r2SCAN+rVV10 run on Sr2ZnH6 (Fm-3m) finished: ΔH_f = -0.45 eV/atom
r2SCAN+rVV10 run on In3SCl (R3c) finished: ΔH_f = -0.41 eV/atom
r2SCAN+rVV10 run on Li2Sb (Cmcm) finished: ΔH_f = -0.56 eV/atom
rev-vdW-DF2 run on Au2Cs2Cl5 (I-42m) finished: ΔH_f = -1.19 eV/atom